[r²SCAN] monoclinic Sc7Mn2S10 (C2/m), metal: Li, role: anode: mean voltage with Li down to 0.05 V = 0.40 V, capacity for Li down to 0.05 V = 719 mAh/g, change of volume with Li down to 0.05 V = 89 %